Calculated properties

| Formula | Symmetry | Case | Method | Remark | net magnetization [Bohr magnetons per atom] | measured |
|---|---|---|---|---|---|---|
| rhombohedral Sn5Cr6La | R-3m, No. 166 | - | DFT-PBE | - | 0.16 | - |
| rhombohedral Cr2GaCuSe6 | R3, No. 146 | +1% uniaxial strain along [0001] | DFT (LDA) | - | 0.43 | - |
| tetragonal Ni4Fe3Mn3 | P4/mmm, No. 123 | +3.6% uniaxial strain along [110] | DFT-PBEsol | doubtful | 0.98 | - |
| cubic ZnAuNiCu | F-43m, No. 216 | on the lattice of PdNiAuZn | DFT-PBEsol | - | 0.00 | - |
| beta-FeB | Pnma | +1% biaxial strain in the (001) plane | DFT-r2SCAN | - | 0.99 | unstrained FeB (FeB type, Pnma): saturation moment per atom = 0.56 μB (bulk magnetic measurements) |
| Mn6GaSn | P-6m2 | - | DFT (LDA) | - | 0.89 | - |
| orthorhombic OsMnSr4O8 | Cmmm, No. 65 | - | DFT-r2SCAN | - | 0.07 | - |
| B2 CuTi | Pm-3m, No. 221 | started as P4/mmm | DFT-PBEsol | - | 0.00 | - |